Simulation summary

[r2SCAN on HSE06 geometries] 4H-SiC in No. 186, Al(Si)-C(i) pair, 4H polytype, charge 0, spin 1/2, on the quasi-cubic site of Si, about Cs symmetry, nucleus: C with 4 Si at 1.86 to 1.90 Å, 3.02 Å from the atom with the most spin, mean of 2 alike (remark: in a test radical the isotropic part was over 25% off the all-electron value): isotropic ¹³C hyperfine coupling a = 11.1 MHz, axial ¹³C hyperfine coupling b (A∥ = a + 2b) = 2.02 MHz